Simulation summary

Formula & System & Functional & Remark & log10(equilibrium coverage) of the molecularly adsorbed species at 250 °C, as a fraction of sites and with reactions neglected \\
\hline
a-SiO$_{2}$ with a surface OH coverage of 4.1 per nm² & bis(ethylcyclopentadienyl)ruthenium adsorbed on a full inhibitor layer of tris(dimethylamino)(methyl)silane (bound by SiMe(NMe2)3 + H* → SiC5H15N2* + C2H7N; 1.4 per nm²), less one molecule per cell,, 1.45 nm² surface unit cell, gas-phase pressure of 10 Pa & transition-state theory on HSE06-D3(BJ)//r2SCAN+rVV10 & not checked against measurements; one patch of a glass that a learned potential made; the slab has a lower form; with estimated vibrations & -3.2 \\
amorphous Al2O3 with 7.2 OH per nm² & H2 adsorbed on a full inhibitor layer of benzenethiol (bound by PhSH + OH* → C6H5S* + H2O; 2.7 per nm²), 1.11 nm² cell, gas at 10 Pa & transition-state theory on optB88-vdW//r2SCAN+rVV10 & r2SCAN+rVV10 missed its lab check on layers' densities and losses; includes a surface proton's move; one patch of a glass that a learned potential made; the reference surface relaxed to a lower form; the slab has a lower form & -8.5 \\
β-Si$_{3}$N$_{4}$(0001) surface terminated with 6.0 OH nm⁻² and 6.0 NH nm⁻² & HfI4 adsorbed, 1.50 nm² surface unit cell, gas-phase pressure of 10 Pa & transition-state theory on optB88-vdW//r2SCAN+rVV10 & not checked against measurements; includes a surface proton's move; the slab has a lower form & -0.5 \\
clean W(110) & H2O adsorbed on a full inhibitor layer of chlorotrimethylsilane (bound by SiMe3Cl → SiC3H9* + Cl*; 2.0 per nm²), 1.48 nm² surface unit cell, gas-phase pressure of 10 Pa & transition-state theory on optB88-vdW//r2SCAN+rVV10 & r2SCAN+rVV10 missed its lab check on layers' densities and losses; includes a rearrangement of the surface & -6.8 \\
clean Ru(0001) & (1-ethyl-1,4-cyclohexadiene)(ethylbenzene)ruthenium adsorbed on a full inhibitor layer of butanethiol (bound by BuSH → C4H9S* + ½ H2; 5.7 per nm²), less one molecule per cell,, 1.57 nm² surface unit cell, gas-phase pressure of 10 Pa & transition-state theory on optB88-vdW//r2SCAN+rVV10 & not checked against measurements; with estimated vibrations & -5.8 \\
a-HfO$_{2}$ with a surface OH coverage of 6.7 per nm² & (cyclopentadienyl)tris(dimethylamido)hafnium adsorbed on a full inhibitor layer of benzenethiol (bound by PhSH + OH* → C6H5S* + H2O; 4.2 per nm²), 1.19 nm² surface unit cell, gas-phase pressure of 10 Pa & transition-state theory on HSE06-D3(BJ)//r2SCAN+rVV10 & not checked against measurements; one patch of a glass that a learned potential made; with estimated vibrations & -7.6 \\
bare TiN(100) & benzoic acid adsorbed, 1.16 nm² cell, gas at 10 Pa & transition-state theory on rev-vdW-DF2//r2SCAN+rVV10 & not checked against measurements & -0.9 \\